{"compound": "Ti2FeRu3Rh2B2", "space_group": "P2/m", "method": "r2SCAN meta-GGA", "crystal density [g/cc]": 9.11, "energy above the convex hull of competing phases [meV per atom]": 16, "cohesive energy of the solid [eV atom⁻¹]": 6.22, "electronic density of states at the Fermi level N(EF) [per eV per atom]": 0.35}
{"compound": "Y15Ag16GaSe32", "space_group": "P1", "method": "HSE06 hybrid DFT", "crystal density [g/cc]": 5.91, "energy above the convex hull of competing phases [meV per atom]": 28}
{"compound": "Ti3MoIr2", "space_group": "Cmmm", "system": "(010) surface", "method": "r2SCAN meta-GGA", "E_ads(H) from r2SCAN [eV]": -0.959}
{"compound": "Tb2Co2In", "space_group": "Cmmm", "method": "r2SCAN meta-GGA", "bulk modulus B [GPa]": 75}
{"compound": "Ba4YCuW2O12", "space_group": "R-3m", "method": "r2SCAN meta-GGA", "bulk modulus B [GPa]": 126}
{"compound": "NpNi2Si2", "space_group": "I4/mmm", "method": "r2SCAN meta-GGA", "crystal density [g/cc]": 9.06, "energy above the convex hull of competing phases [meV per atom]": 17, "cohesive energy of the solid [eV atom⁻¹]": 5.32, "electronic density of states at the Fermi level N(EF) [per eV per atom]": 0.83}
{"compound": "Mg2Ir5BeB2", "space_group": "P4/mbm", "method": "r2SCAN meta-GGA", "mean atomic volume [A^3/atom]": 12.2}
{"compound": "La3IrPt", "space_group": "C2/m", "method": "r2SCAN meta-GGA", "magnetization M [μB per atom]": 0.00}
{"compound": "Pd16B3", "space_group": "C2/c", "system": "(111)-oriented surface", "method": "RPBE", "surface formation energy [J m-2]": 1.16}
{"compound": "Ta3AlB8", "space_group": "P6/mmm", "method": "r2SCAN meta-GGA", "G-modulus [GPa]": 165, "Young's modulus (Y) [GPa]": 411}
{"compound": "LiMnZn6", "space_group": "P4/mmm", "method": "r2SCAN meta-GGA", "magnetization M [μB per atom]": 0.00}
{"compound": "orthorhombic magnesium germanium nitride", "space_group": "Pna21", "method": "derived from HSE06, and from the study of self-trapping (r2SCAN, with the carrier's self-interaction removed), with any spin-orbit correction", "calculated band gap (including any spin-orbit correction) minus the self-trapped hole level depth [eV]": 3.55}
{"compound": "Fe7Co", "space_group": "Im-3m", "system": "H at an interstitial site", "method": "r2SCAN meta-GGA", "binding energy of a single interstitial H atom [eV]": -0.15, "excess volume of the cell with one added H atom over the pristine cell [Å3]": 2.4, "change in total magnetic moment of the cell on adding one H atom [μB]": -0.43, "loss of net moment upon insertion of a single hydrogen atom [μB]": 0.43}
{"compound": "HgC4N2H14Br4", "space_group": "P21/c", "method": "r2SCAN+D4", "E_form [eV atom⁻¹]": -0.38}
{"compound": "NiGeSb", "space_group": "P21/c", "system": "(100)-oriented surface, without spin polarization", "method": "r2SCAN+rVV10", "surface formation energy [J m-2]": 1.04}
{"compound": "B20 CoSi", "space_group": "P213", "system": "dilute Sb solute", "method": "r2SCAN meta-GGA", "solution energy of Sb relative to its pure element [eV]": 2.02, "Sb solution enthalpy at saturation [eV]": 2.21, "lattice volume change per dissolved antimony atom [Å3]": 9.6}